DFT results

Crystal; Space group; Method; Magnetic moment per atom [μ_B/atom]
Zr4Zn3; P6/mmm; r²SCAN; 0.0
Be8Cd8Sn16AsP31; No. 1; r2SCANh; 0.0